DFT results

Crystal; Space group; System; Theory; Remark; Result
GaSe; -; sheet; HSE06; -; ionization energy 6.21 eV
Ga2Co4Mn2C; I4/mmm; (101) slab, film thickness 12.6 Å; PBEsol; -; surface energy 2.23 J/m2
SrCa2Au; P4/mmm; neutral Sr vacancy, 32-atom cell; OFR2; -; density of states within about 0.4 eV of the Fermi level 0.923 states/eV per atom
Zn2MgSSe2; P3m1; -; AM05; doubtful: it includes the strain energy of another functional's geometry; formation energy -0.81 eV/atom
NaLaHf2O6; Imm2; Sb substituting for Hf, 1 in 8; LDA; doubtful: it includes the strain energy of another functional's geometry; substitution energy 7.67 eV
SnCoCuSe4; Imma; -; r²SCAN; -; volume 20.9 Å³/atom
Pb4S3Se; Fmm2; S_Pb× defect (next to 5 S and 1 Se), vs. pure elements, 32 atoms/cell; PBEsol; -; formation energy 2.94 eV
CuAg; P4/mmm; (110) slab, film thickness 4.1 Å; EAM (force field); -; surface energy 1.23 J/m2